compound; space group; system; method; remark; result; experiment
Be2RuPt; P4/mmm; -; PW91; -; "density of states within about 0.2 eV of the Fermi level 0.622 states/eV per atom; mean Fermi velocity 4.778 10⁵ m/s"; -
face-centered cubic Ti; -; -; WC; -; "density of states within about 0.2 eV of the Fermi level 1.644 states/eV per atom; mean Fermi velocity 3.581 10⁵ m/s"; -
HfNbC2; P4/mmm; -; r2SCAN; -; "density of states within about 0.2 eV of the Fermi level 0.281 states/eV per atom; mean Fermi velocity 7.516 10⁵ m/s"; -
TiNbNi₄Al₂; R-3m; lattice fixed to that of TiNbRu₄Al₂; r2SCAN; -; density of states within about 0.2 eV of the Fermi level 0.860 states/eV per atom; -
MgCuPBr; Pmm2; lattice fixed to that of MgCuPI; r2SCAN; -; "density of states within about 0.2 eV of the Fermi level 0.329 states/eV per atom; mean Fermi velocity 4.178 10⁵ m/s"; -
PtRuNi2Si4; Pm; -; vdW-DF2; -; density of states within about 0.2 eV of the Fermi level 0.347 states/eV per atom; -
WVO₄; Cmmm; ε_biax = -0.5% in the (010) plane; PBE; -; "density of states within about 0.2 eV of the Fermi level 0.447 states/eV per atom; spin polarisation near the Fermi level 56.54 %; largest spin moment on one atom 1.657 μB; energy relative to the unstrained cell 1.107 meV/atom; mean in-plane stress, positive in tension -2.918 GPa"; -
GeSSe; P2/m; -; SCAN; doubtful; density of states within about 0.2 eV of the Fermi level 0.065 states/eV per atom; -
4H-Ag; P63/mmc; -0.75% uniaxial strain along [1-100]; PBEsol; -; "density of states within about 0.2 eV of the Fermi level 0.273 states/eV per atom; mean Fermi velocity 13.54 10⁵ m/s; energy relative to the unstrained cell 0.371 meV/atom; uniaxial stress, positive in tension -0.854 GPa"; -
YNbSe₂Te₂; P-6m2; at p = 2 GPa; optB88-vdW; -; density of states within about 0.2 eV of the Fermi level 0.954 states/eV per atom; -
MoSb₂; Pnnm; lattice fixed to that of CrSb₂; PBEsol; -; density of states within about 0.2 eV of the Fermi level 0.778 states/eV per atom; -
Cu₆InSn; P4/mmm; ε_biax = +1% in the (001) plane; PBE+D3(BJ); -; "density of states within about 0.2 eV of the Fermi level 0.293 states/eV per atom; mean in-plane stress, positive in tension 1.558 GPa"; -
LiYCu₄; F-43m; uniaxially strained by -2.25% along [110], zero transverse strain; PBEsol; -; "density of states within about 0.2 eV of the Fermi level 0.589 states/eV per atom; energy relative to the unstrained cell 3.342 meV/atom; uniaxial stress, positive in tension -3.471 GPa"; -
AgCu2Ga; F-43m; on the lattice of AgCu2Al; PBEsol; -; "density of states within about 0.2 eV of the Fermi level 0.267 states/eV per atom; mean Fermi velocity 12.11 10⁵ m/s"; -
Mn₆Ga₂CN; P4/mmm; -; PBEsol; -; "density of states within about 0.2 eV of the Fermi level 0.759 states/eV per atom; spin polarisation near the Fermi level -34.38 %; largest spin moment on one atom 1.169 μB"; -
In; R-3m; -; PBEsol; doubtful: the k-mesh, or the interpolation on it, may be too coarse; "density of states within about 0.2 eV of the Fermi level 0.494 states/eV per atom; mean Fermi velocity 11.51 10⁵ m/s"; -
AuCuSn₈; C222; uniaxial strain ∥ [100]: +1%; optB88-vdW; doubtful; density of states within about 0.2 eV of the Fermi level 0.529 states/eV per atom; -
Si₄CSn₃; Pm; uniaxially strained by +2.4% along [100], zero transverse strain; r2SCAN; -; "density of states within about 0.2 eV of the Fermi level 0.199 states/eV per atom; energy relative to the unstrained cell 5.002 meV/atom; uniaxial stress, positive in tension 3.026 GPa"; -
HfV; P-6m2; on the lattice of TiV; PBE; -; "density of states within about 0.2 eV of the Fermi level 1.455 states/eV per atom; mean Fermi velocity 2.739 10⁵ m/s"; -
ordered FeS₀.₅Se₀.₅; P4/nmm; ε_biax = -3% in the (001) plane; rev-vdW-DF2; doubtful; "density of states within about 0.2 eV of the Fermi level 0.704 states/eV per atom; energy relative to the unstrained cell 19.68 meV/atom; mean in-plane stress, positive in tension -6.152 GPa"; -
AlB₃N₂As₂; Pmm2; lattice fixed to that of AlB₃N₂P₂; r2SCAN+rVV10; -; density of states within about 0.2 eV of the Fermi level 0.156 states/eV per atom; -
Al₃B₅C; Amm2; ε_biax = +3% in the (001) plane; PBE; -; "density of states within about 0.2 eV of the Fermi level 0.183 states/eV per atom; energy relative to the unstrained cell 17.63 meV/atom; mean in-plane stress, positive in tension 10.39 GPa"; -
1T-NiTe2; P-3m1; -; WC; -; density of states within about 0.2 eV of the Fermi level 0.558 states/eV per atom; -
Sr₂TiRuO₆; P4/mmm; -; PBE; -; density of states within about 0.2 eV of the Fermi level 0.347 states/eV per atom; -
VNbSe4; Cmmm; -1% biaxial strain in the (001) plane; PBEsol; -; "density of states within about 0.2 eV of the Fermi level 0.724 states/eV per atom; spin polarisation near the Fermi level 16.97 %; largest spin moment on one atom 0.444 μB; energy relative to the unstrained cell 2.686 meV/atom; mean in-plane stress, positive in tension -1.962 GPa"; -
osbornite (TiN); -; -; r2SCAN; -; "density of states within about 0.2 eV of the Fermi level 0.407 states/eV per atom; mean Fermi velocity 7.308 10⁵ m/s; shear modulus (Hill average) 197.8 GPa; Young's modulus (Hill average) 485.0 GPa; elastic constant C11 611.0 GPa; elastic constant C12 136.6 GPa"; shear modulus = 173 GPa (Brillouin scattering), Young's modulus = 450 GPa (298 K), C11 = 625 GPa (cubic), C12 = 165 GPa (cubic)
RuFeNiAl; F-43m; -; PBE; -; "density of states within about 0.2 eV of the Fermi level 0.807 states/eV per atom; mean Fermi velocity 2.372 10⁵ m/s; spin polarisation near the Fermi level -63.98 %; largest spin moment on one atom 2.921 μB"; -
MnCoB₂; Pmn2₁; uniaxially strained by +1% along [100], zero transverse strain; PBEsol; -; "density of states within about 0.2 eV of the Fermi level 0.511 states/eV per atom; spin polarisation near the Fermi level -48.39 %; largest spin moment on one atom 1.673 μB; energy relative to the unstrained cell 1.186 meV/atom; uniaxial stress, positive in tension 5.017 GPa"; -
SrGa₂In₂; Imm2; ε_biax = -0.8% in the (010) plane; r2SCAN+D3(BJ); -; density of states within about 0.2 eV of the Fermi level 0.279 states/eV per atom; -
Ru₃Sb; Pm-3m; lattice fixed to that of Ni₃Sb; PBEsol; -; "density of states within about 0.2 eV of the Fermi level 1.127 states/eV per atom; shear modulus (Hill average) 149.5 GPa; Young's modulus (Hill average) 411.8 GPa; elastic constant C11 673.9 GPa; elastic constant C12 505.5 GPa; elastic constant C44 219.4 GPa"; -
CaZn₅; P6/mmm; -; PBE; -; density of states within about 0.2 eV of the Fermi level 0.334 states/eV per atom; -
HfB2; P6/mmm; at 16 GPa; PBE; -; density of states within about 0.2 eV of the Fermi level 0.089 states/eV per atom; -